Computed values

formula; case; theory; remark; quadrupole coupling C_Q of ¹⁷O [MHz]
low-density non-crystalline InGaZnO4 (mass density 5.24 g/cm³); "O atom (bonded to 1 In and 2 Zn; 2.98 Å from the defect) at interstitial H (charge -1; as H on metal; nearest metals Zn at 1.6 Å, Zn at 2.6 Å, Ga at 2.7 Å, Zn at 3.1 Å and In at 3.1 Å)"; HSE06 on r²SCAN geometries; "such values missed their lab check; a learned potential made the glass; usually not the lowest form at this charge"; 5.02